Formula & Symmetry & System & Method & Result & measured \\
\hline
HfWO5 & Pm & Cl substituting for O (site 5 of 5), 1 in 20 & DFT (r2SCAN) & density of states within about 0.4 eV of the Fermi level 0.064 states/eV per atom & - \\
ZnSnAs2 & P3m1 & neutral Zn vacancy, 36-atom cell & DFT (LDA) & theoretical gap between filled and empty levels 0.000 eV & - \\
MgZnSe2 & - & (11-20) film, about 8 Å thick, with Te for the outermost Se & PBE+D3(BJ) & ionization energy 5.73 eV & - \\
molybdenum chromium carbide (MoCrC₂) & P-3m1, No. 164 & - & DFT (PBEsol) & bulk modulus 359 GPa & - \\
(001) rock salt YSb surface & Fm-3m, No. 225 & 15.3 Å thick film & DFT (PBE) & density of states within about 0.2 eV of the Fermi level 0.144 states/eV per atom & - \\
silver subfluoride (Ag₂F) & P-3m1, No. 164 & (10-10) facet, 7.6 Å thick film & r2SCAN+D3(BJ) & work function 4.71 eV & - \\
β-FeB & Pnma & (001) surface, 4.0 Å film & DFT (PBE) & net magnetic moment 1.00 μB/atom & - \\
LuNi2B2C & I4/mmm & neutral C interstitial, 30-atom cell, from the pure elements & DFT (LDA) & formation energy 2.12 eV & - \\
(110) zinc blende ZnO surface & - & 9.7 Å thick film & DFT (LDA) & theoretical band gap 1.16 eV & bulk ZnO (zinc blende, F-43m): band gap = 3.27 eV \\
lanthanum titanium germanide (LaTiGe₂) & Cmcm, No. 63 & neutral point defect V_Ti, 32-site supercell, all Δμ = 0 relative to the elemental phases & DFT (PBEsol) & formation energy 2.16 eV & - \\
Au2CuSn3 & P-3m1 & Pb substituting for Sn (site 1 of 3), 1 in 18 & DFT (PBE) & density of states within about 0.4 eV of the Fermi level 0.325 states/eV per atom & - \\
(010) SiCO₄ surface & Cc, No. 9 & 7.8 Å thick film & PBE+D3 & ionization energy 8.54 eV & - \\